First-principles data

r2SCAN meta-GGA predicts that LaCrAl5 [P4/mmm] has an ε″ (interband, 3 eV) of 13 and an ε″ (interband, 5 eV) of 7.8.

r2SCAN meta-GGA predicts that HfTi2Ni2Pd2As4 [Pm] has a Vzz(Hf) of 9.64 ×10²¹ V/m², a hafnium electric field gradient (EFG) asymmetry parameter of 0.67, a magnitude of e²qQ/h at the Hf site of 785 MHz and a maximum hafnium nuclear quadrupole resonance (NQR) frequency of 160 MHz.

r2SCAN meta-GGA gives TiMoB2 [Amm2] a CIE L* of 77, a CIE a* of 2, a color parameter b* of 8 and a C* of 9.

r2SCAN meta-GGA gives Nb3Mo2Rh [P4/mmm] a plasma frequency ωp of 4.31 eV, an RMS Fermi velocity of 4.62 ×10⁵ m/s, a product of resistivity and mean free path of 13.9 ×10⁻¹⁶ Ω m², a minimum unscreened plasma frequency of 3.76 eV, a maximum plasma energy ħω_p of 4.56 eV and a ρλ along the most favorable axis of 12.4 ×10⁻¹⁶ Ω m².